Simulation summary

IrCuPt4 (I422, no. 97), on the lattice of IrCuAl4 by r2SCAN → mean nearest-neighbour distance 2.559 Å, ⟨d⟩ from the Pt site to its 15 NNs 2.950 Å